1. Mn2RuC6N6 (space group P-31m, No. 162): DFT-PBEsol (remark: not the ground state) mean atomic volume 13.7 Å³ per atom
2. HfV2C (space group Cmmm): DFT-PBEsol mean atomic volume 13.2 Å³ per atom